Relaxed structures from a DFT study of an ordered monolayer of the amine C10H6F17N (R-NH2 → RNH2*, R = 1H,1H,2H,2H-perfluorodecyl) on bare Au(111)

They can include metastable forms, forms that only their symmetry keeps from distorting, and reference structures, such as a clean host or a free molecule. Many lattices were held, and may come from another functional. Learned potentials proposed many of the starting structures, and made any amorphous part.

A slab (16 Au, 10 C, 17 F, 6 H and 1 N atoms), relaxed in rev-vdW-DF2 with the first 8 atoms held:
50
Lattice="5.7987 0 0 2.8994 5.0219 0 0 0 42" pbc="T T F"
Au 2.899 1.674 1
Au 5.799 1.674 1
Au 4.349 4.185 1
Au 7.248 4.185 1
Au 1.45 0.837 3.367
Au 4.349 0.837 3.367
Au 2.899 3.348 3.367
Au 5.799 3.348 3.367
Au 0.014 0.003 5.728
Au 2.91 0.008 5.743
Au 1.462 2.514 5.738
Au 4.346 2.507 5.742
Au 5.834 1.678 8.149
Au 2.968 1.696 8.178
Au 4.382 4.198 8.16
Au 7.283 4.19 8.162
H 1.685 1.018 10.435
N 2.541 1.58 10.509
H 2.262 2.522 10.8
H 4.039 0.171 10.91
H 5.128 2.385 11.188
C 3.49 0.963 11.451
C 4.458 2.017 11.988
H 2.947 0.501 12.292
H 3.89 2.878 12.38
F 0.365 0.484 12.658
C 5.28 1.451 13.127
F 7.15 2.918 13.102
C 6.11 2.52 13.914
F 4.457 0.819 14.035
F 5.304 3.602 14.125
F 1.652 0.948 15.08
C 6.685 2.057 15.3
F 2.833 3.432 15.283
F 5.636 1.728 16.108
C 7.547 3.129 16.057
F 6.784 4.246 16.221
F 3.043 1.569 17.311
C 2.26 2.673 17.474
F 4.171 4.106 17.48
F 6.98 2.346 18.244
C 3.089 3.764 18.244
F 8.104 4.866 18.421
F 4.443 2.247 19.5
C 3.61 3.315 19.653
F 5.469 4.844 19.728
F 2.553 2.95 20.435
C 4.405 4.41 20.441
F 0.717 0.441 20.742
F 4.853 3.859 21.591

A slab (16 Au, 10 C, 17 F, 6 H and 1 N atoms), relaxed in rev-vdW-DF2 with the first 8 atoms held:
50
Lattice="-2.8994 5.0219 0 -4.3491 -2.5109 0 0 0 42" pbc="T T F"
Au -4.349 -0.837 1
Au -1.45 -0.837 1
Au -5.799 1.674 1
Au -2.899 1.674 1
Au -2.899 -1.674 3.367
Au -4.349 0.837 3.367
Au -1.45 0.837 3.367
Au -2.899 3.348 3.367
Au -4.354 2.496 5.727
Au -2.92 -0.02 5.774
Au -0.009 -0.003 5.751
Au -1.454 2.484 5.753
Au -5.805 1.643 8.135
Au -4.348 4.146 8.141
Au -4.37 -0.871 8.197
Au -2.925 1.659 8.168
H -2.286 -1.183 10.725
N -4.327 -0.783 10.682
H -4.285 0.224 10.863
H -0.888 1.377 10.996
H -6.229 2.442 10.998
C -3.198 -1.515 11.253
F -3.571 3.351 12.649
C -3.033 -1.338 12.771
H -2.897 -0.275 13.03
F -4.851 1.57 12.991
H -3.924 -1.699 13.31
C -4.729 2.921 13.283
F -2.282 2.231 14.804
C -4.508 3.08 14.823
F -1.216 -0.643 15.031
F -3.924 0.837 15.354
F -5.714 2.888 15.442
C -3.463 2.116 15.487
C -3.201 2.388 17.017
F -0.986 1.498 17.054
F -2.719 3.656 17.152
F -2.661 0.126 17.561
C -2.185 1.397 17.7
F -4.396 2.291 17.67
C -1.946 1.668 19.232
F -4.041 -1.638 19.322
F -5.843 0.435 19.384
F -1.314 -0.588 19.743
C -0.91 0.706 19.911
F -3.135 1.534 19.891
C -0.717 0.925 21.45
F -4.708 -0.314 21.723
F -6.981 2.608 21.872
F -1.848 0.629 22.124

A slab (16 Au, 10 C, 17 F, 6 H and 1 N atoms), relaxed in rev-vdW-DF2 with the first 8 atoms held:
50
Lattice="5.7987 0 0 2.8994 5.0219 0 0 0 42" pbc="T T F"
Au 2.899 1.674 1
Au 5.799 1.674 1
Au 4.349 4.185 1
Au 7.248 4.185 1
Au 1.45 0.837 3.367
Au 4.349 0.837 3.367
Au 2.899 3.348 3.367
Au 5.799 3.348 3.367
Au 2.909 0.002 5.739
Au 1.457 2.522 5.744
Au 4.361 2.517 5.726
Au 8.694 5.021 5.746
Au 2.931 1.68 8.15
Au 5.826 1.695 8.16
Au 4.377 4.193 8.159
Au 7.31 4.209 8.194
H 5.887 4.01 10.463
N 6.897 4.154 10.562
H 1.856 2.212 10.711
H 4.148 0.068 10.95
H 3.676 3.99 11.114
C 7.517 3.088 11.37
C 3.086 3.498 11.91
H 3.629 2.595 12.232
H 6.863 2.78 12.203
F 5.444 0.669 12.714
F 2.263 0.339 13.076
C 2.983 4.426 13.108
C 4.329 4.617 13.883
F 4.892 3.382 14.048
F 7.846 3.949 13.999
F 6.54 1.505 15.116
C 1.323 0.283 15.291
F 3.503 1.255 15.283
C 2.686 0.471 16.05
F 3.419 4.533 16.079
F 6.153 4.264 16.204
F 2.008 2.372 17.323
C 2.554 1.133 17.473
F 4.756 2.059 17.496
F 1.72 0.365 18.233
C 3.916 1.283 18.246
F 4.471 0.047 18.401
F 3.287 3.193 19.537
C 3.792 1.934 19.666
F 6.046 2.78 19.765
F 2.945 1.189 20.436
C 5.138 2.054 20.457
F 5.655 0.837 20.724
F 4.886 2.685 21.626

A slab (20 Au, 10 C, 17 F, 6 H and 1 N atoms), relaxed in rev-vdW-DF2 with the first 10 atoms held:
54
Lattice="-1.4497 7.5328 0 -4.3491 -2.5109 0 0 0 42" pbc="T T F"
Au -4.349 -0.837 1
Au -1.45 -0.837 1
Au -2.899 1.674 1
Au -4.349 4.185 1
Au -1.45 4.185 1
Au -2.899 -1.674 3.367
Au -4.349 0.837 3.367
Au -1.45 0.837 3.367
Au -2.899 3.348 3.367
Au -1.45 5.859 3.367
Au -4.299 2.494 5.726
Au -2.845 4.997 5.726
Au -2.849 -0.027 5.767
Au -1.382 2.489 5.757
Au -5.738 5.018 5.765
Au -2.828 1.655 8.141
Au -4.268 -0.904 8.206
Au -4.242 4.129 8.185
Au -1.368 4.173 8.166
Au -2.803 6.641 8.152
N -4.331 -0.534 10.603
H -4.531 0.473 10.577
H -2.243 -0.555 10.724
H -4.465 4.604 10.859
H -0.805 1.519 11.011
C -3.105 -0.808 11.372
F -2.109 5.034 11.843
C -4.492 5.248 11.76
H -3.061 -0.183 12.277
F -3.313 2.613 12.282
H -5.383 4.974 12.351
C -3.266 4.961 12.602
C -3.294 3.556 13.284
F -0.986 3.038 13.479
F -3.141 5.91 13.602
F -4.458 3.46 13.994
F -2.779 0.924 14.333
C -2.105 3.217 14.251
F -4.526 -1.574 14.916
C -2.325 1.934 15.134
F -1.898 4.254 15.106
C -1.031 1.422 15.867
F -3.273 2.226 16.065
F -1.912 -0.747 16.295
F -4.794 -0.034 16.502
F -4.917 4.331 16.679
C -1.289 0.291 16.929
C -1.449 7.272 17.625
F -2.106 0.779 17.906
F -2.176 4.999 17.967
F -3.777 -1.762 18.346
C -1.675 6.076 18.611
F -4.824 3.228 19.139
F -2.509 6.421 19.614

A slab (20 Au, 10 C, 17 F, 6 H and 1 N atoms), relaxed in rev-vdW-DF2 with the first 10 atoms held:
54
Lattice="-1.4497 7.5328 0 -4.3491 -2.5109 0 0 0 42" pbc="T T F"
Au -4.349 -0.837 1
Au -1.45 -0.837 1
Au -2.899 1.674 1
Au -4.349 4.185 1
Au -1.45 4.185 1
Au -2.899 -1.674 3.367
Au -4.349 0.837 3.367
Au -1.45 0.837 3.367
Au -2.899 3.348 3.367
Au -1.45 5.859 3.367
Au -4.287 2.486 5.729
Au -1.395 2.497 5.73
Au -2.824 -0.018 5.765
Au -5.743 5.003 5.765
Au -2.832 5.016 5.757
Au -4.243 4.149 8.139
Au -4.263 -0.834 8.153
Au -2.809 1.684 8.198
Au -1.336 4.153 8.173
Au -2.806 6.706 8.198
H -2.781 5.293 10.574
N -2.84 6.317 10.601
H -0.682 1.425 10.841
H -2.329 -0.952 10.909
H -5.179 4.28 10.881
C -1.777 6.885 11.445
C -0.552 0.828 11.764
F -2.939 0.995 11.944
H -4.014 -1.306 12.298
F -1.7 3.417 12.378
H -1.662 6.32 12.383
C -1.751 1.07 12.663
C -1.716 2.463 13.367
F -1.826 0.099 13.644
F -4.027 2.946 13.605
F -0.543 2.542 14.069
C -2.891 2.788 14.353
F -2.259 5.093 14.405
F -4.836 5.054 15.06
F -3.062 1.746 15.213
C -2.673 4.08 15.223
C -3.954 4.577 15.987
F -1.696 3.809 16.132
F -1.615 -0.786 16.401
F -4.513 3.516 16.637
F -4.401 -0.834 16.834
C -3.678 5.709 17.044
C -3.506 -1.271 17.763
F -2.845 5.22 18.008
F -2.776 1.003 18.097
F -4.068 -2.282 18.489
C -3.258 -0.079 18.749
F -4.444 0.253 19.31
F -2.397 -0.425 19.728

A slab (20 Au, 10 C, 17 F, 6 H and 1 N atoms), relaxed in rev-vdW-DF2 with the first 10 atoms held:
54
Lattice="-1.4497 7.5328 0 -4.3491 -2.5109 0 0 0 42" pbc="T T F"
Au -4.349 -0.837 1
Au -1.45 -0.837 1
Au -2.899 1.674 1
Au -4.349 4.185 1
Au -1.45 4.185 1
Au -2.899 -1.674 3.367
Au -4.349 0.837 3.367
Au -1.45 0.837 3.367
Au -2.899 3.348 3.367
Au -1.45 5.859 3.367
Au -4.302 2.499 5.727
Au -2.849 5.004 5.726
Au -2.856 -0.017 5.767
Au -1.384 2.492 5.764
Au -5.743 5.021 5.76
Au -2.824 6.666 8.145
Au -4.309 -0.836 8.217
Au -2.843 1.677 8.152
Au -4.264 4.16 8.163
Au -1.389 4.2 8.178
H -3.263 -1.757 10.605
N -4.026 -1.071 10.642
H -2.918 0.692 10.791
H -1.019 3.791 10.796
H -0.489 0.967 11.051
C -3.629 0.116 11.415
F -3.884 3.147 11.595
C -4.853 0.977 11.73
H -1.22 2.923 12.346
F -2.157 5.931 12.278
H -3.125 -0.167 12.354
C -4.451 2.237 12.468
C -1.279 5.448 13.223
F -3.483 1.963 13.427
F -4.403 4.935 13.453
F -0.728 1.082 13.89
F -1.898 4.502 13.989
C -5.223 4.114 14.164
F -1.776 -0.706 14.648
C -0.611 -0.011 14.709
F -4.545 3.592 15.227
F -0.859 2.819 15.984
F -2.611 1.457 16.051
C -0.427 0.487 16.188
F -3.491 -1.616 16.378
C -1.367 1.687 16.559
F -2.144 6.97 17.021
F -3.088 3.7 17.728
C -1.509 1.927 18.101
F -1.036 4.278 18.272
C -2.009 3.363 18.473
F -2.401 1.026 18.598
F -4.652 -0.773 18.712
F -2.356 3.381 19.777

A slab (24 Au, 10 C, 17 F, 6 H and 1 N atoms), relaxed in rev-vdW-DF2 with the first 12 atoms held:
58
Lattice="5.7987 5.0219 0 -2.8994 5.0219 0 0 0 42" pbc="T T F"
Au 0 1.674 1
Au -1.45 4.185 1
Au 1.45 4.185 1
Au 4.349 4.185 1
Au 0 6.696 1
Au 2.899 6.696 1
Au 0 3.348 3.367
Au 2.899 3.348 3.367
Au -1.45 5.859 3.367
Au 1.45 5.859 3.367
Au 4.349 5.859 3.367
Au 2.899 8.37 3.367
Au -0.083 5.014 5.74
Au 2.813 5.009 5.737
Au 1.367 7.529 5.723
Au 1.357 2.496 5.772
Au 5.71 5.023 5.764
Au 4.275 7.514 5.767
Au -1.571 4.183 8.138
Au 2.747 6.688 8.144
Au -0.16 1.646 8.199
Au 1.329 4.191 8.165
Au 4.198 4.152 8.16
Au -0.115 6.681 8.161
N 0.148 1.753 10.578
H 1.045 2.249 10.6
H 3.352 6.163 10.684
H 0.319 0.795 10.903
H -1.174 3.348 10.853
C -0.856 2.443 11.404
F 2 8.153 11.501
C 3.75 6.541 11.647
F 1.03 5.526 11.971
H 4.058 5.671 12.251
H -0.427 2.764 12.37
C 2.629 7.266 12.357
F 2.663 2.86 12.91
C 1.56 6.306 12.972
F -1.65 5.807 13.232
F 3.119 8.028 13.408
C 0.376 6.98 13.736
F 2.221 5.496 13.858
C -0.737 5.972 14.242
F -0.191 4.759 14.514
F 0.887 7.646 14.811
F 4.952 6.123 14.872
F 1.166 2.795 15.352
C 1.419 1.467 15.525
C 0.064 0.742 15.829
F 3.166 9.439 15.766
F -0.657 6.319 16.601
F 2.974 6.599 16.665
F 3.503 4.486 16.984
C -0.539 1.084 17.237
C 3.741 5.756 17.388
F -0.402 2.42 17.485
F 0.145 0.385 18.186
F 3.396 5.872 18.689

A slab (24 Au, 10 C, 17 F, 6 H and 1 N atoms), relaxed in rev-vdW-DF2 with the first 12 atoms held:
58
Lattice="-4.3491 7.5328 0 -4.3491 -2.5109 0 0 0 42" pbc="T T F"
Au -4.349 -0.837 1
Au -1.45 -0.837 1
Au -5.799 1.674 1
Au -2.899 1.674 1
Au -7.248 4.185 1
Au -4.349 4.185 1
Au -2.899 -1.674 3.367
Au -4.349 0.837 3.367
Au -1.45 0.837 3.367
Au -5.799 3.348 3.367
Au -2.899 3.348 3.367
Au -4.349 5.859 3.367
Au -5.807 5.015 5.743
Au -2.91 5.031 5.744
Au -4.346 7.525 5.737
Au -2.895 0.015 5.758
Au -4.341 2.513 5.769
Au -1.461 2.514 5.769
Au -4.345 -0.858 8.111
Au -5.83 1.711 8.14
Au -2.927 1.688 8.186
Au -7.251 4.197 8.196
Au -4.364 4.216 8.189
Au -5.788 6.683 8.154
H -5.315 -0.063 10.544
N -2.806 1.471 10.631
H -2.588 0.473 10.695
H -3.745 1.636 11
C -1.793 2.32 11.266
H -2.236 3.317 11.417
F -3.63 -1.552 11.518
F -0.912 -0.479 11.969
C -4.613 -1.862 12.436
C -1.232 1.81 12.602
F -6.326 4.271 12.818
H -5.026 0.116 13.092
H -2.035 1.501 13.289
F -3.645 5.468 13.463
C -3.903 -2.224 13.776
C -7.279 4.08 13.774
F -3.181 -1.118 14.158
F -4.688 2.672 14.239
F -0.53 0.062 14.71
F -6.412 1.471 14.954
C -5.644 2.57 15.215
C -6.556 3.848 15.158
F -5.778 4.935 15.426
F -2.984 1.281 15.71
F -7.501 3.729 16.136
F -4.689 -0.015 16.319
C -3.975 1.104 16.635
C -4.928 2.346 16.601
F -4.19 3.452 16.906
F -5.881 2.171 17.562
F -2.46 -0.242 17.844
C -3.273 0.828 18.005
F -2.527 1.885 18.391
F -4.174 0.548 18.967

A slab (24 Au, 10 C, 17 F, 6 H and 1 N atoms), relaxed in rev-vdW-DF2 with the first 12 atoms held:
58
Lattice="5.7987 5.0219 0 -2.8994 5.0219 0 0 0 42" pbc="T T F"
Au 0 1.674 1
Au -1.45 4.185 1
Au 1.45 4.185 1
Au 4.349 4.185 1
Au 0 6.696 1
Au 2.899 6.696 1
Au 0 3.348 3.367
Au 2.899 3.348 3.367
Au -1.45 5.859 3.367
Au 1.45 5.859 3.367
Au 4.349 5.859 3.367
Au 2.899 8.37 3.367
Au 1.382 2.509 5.74
Au 2.831 5.024 5.722
Au 1.377 7.525 5.741
Au -0.087 5.014 5.776
Au 5.735 5.008 5.761
Au 4.275 7.541 5.765
Au -0.093 1.675 8.133
Au 1.37 4.183 8.143
Au 4.234 4.19 8.149
Au -1.536 4.198 8.212
Au -0.087 6.72 8.181
Au 2.785 6.68 8.154
N -1.833 4.056 10.602
H 0.954 4.294 10.6
H 3.061 8.595 10.614
H -0.59 2.392 10.834
H -1.982 5.003 10.967
C -0.832 3.317 11.389
C 0.421 4.172 11.566
F 3.575 3.989 11.773
H 0.156 5.18 11.926
F 1.698 2.263 12.219
H -1.233 3.031 12.375
C 1.359 3.562 12.574
F 2.439 5.696 12.632
C 2.7 4.355 12.765
F 5.045 5.714 13.42
F 0.741 3.478 13.813
F 2.799 8.656 13.833
C 3.381 4.137 14.154
C 4.87 4.641 14.249
F 0.476 7.825 14.442
F -1.299 5.7 14.8
F 2.64 4.802 15.088
C 5.273 5.063 15.703
C -1.876 5.199 15.931
F 4.685 6.266 15.964
F -1.36 3.96 16.167
F 1.896 9.148 16.574
F 1.236 2.412 16.733
F 0.831 6.03 16.69
C -1.521 6.14 17.135
C -0.071 5.973 17.695
F 0.513 0.871 18.164
F 0.066 4.801 18.347
F 0.178 6.981 18.561
